First-principles data

Formula & Symmetry & Method & net magnetization [μB per atom] \\
\hline
MnTe₂ & P3̄m1 & HSE06 & 1.0 \\